Simulation summary

| Crystal | Space group | Case | Functional | Remark | Result |
|---|---|---|---|---|---|
| YZrIr | P31m | neutral Ir interstitial, 27-atom cell | PBEsol | - | DOS within ~0.4 eV of EF 0.916 states/eV per atom |
| tetragonal FeCo2Pt | P4/mmm | Zn incorporated on the Fe sublattice, 25% Zn | MS-B86bl | - | DOS within ~0.4 eV of EF 0.730 states/eV per atom; near-EF spin polarization -55.30 %; total spin moment ms of the cell 24.71 μB; largest local magnetic moment (spin contribution) 3.025 μB |
| hexagonal CaMg6Y | P-6m2 | - | r2SCAN | - | DOS within ~0.4 eV of EF 0.645 states/eV per atom |
| hexagonal TiPdGe | P-6m2 | neutral Ti on the Pd site, 36-atom cell | revTPSS | - | DOS within ~0.4 eV of EF 0.691 states/eV per atom |
| cubic SnTe2 | Pa-3 | Sb incorporated on the Te sublattice, 1 in 16 | optPBE-vdW | doubtful: the average over energy may be far from the value at the Fermi level itself, and can even change the other way | DOS within ~0.4 eV of EF 0.254 states/eV per atom |
| orthorhombic Pd2Al | Pnma | - | mTASK | - | DOS within ~0.4 eV of EF 0.327 states/eV per atom |
| CoPdNi2 | I-4m2 | - | HSE06 | doubtful: the cells may be in different spin or electronic states, so their differences needn't come from the stated change | DOS within ~0.4 eV of EF 0.347 states/eV per atom; near-EF spin polarization -51.64 %; largest local magnetic moment (spin contribution) 2.310 μB |
| rhombohedral In2TeSe | R-3m | neutral Te monovacancy, 28-atom cell | rVV10 | - | DOS within ~0.4 eV of EF 0.369 states/eV per atom |